Calculated properties

Mn2BeSi3(001) surface [No. 99], no spin
functional: r²SCAN
remark: may be polar
surface energy: 2.62 J/m²

SrI2 [Pbca], (211) surface
functional: r2SCAN+rVV10
surface energy: 0.27 J/m²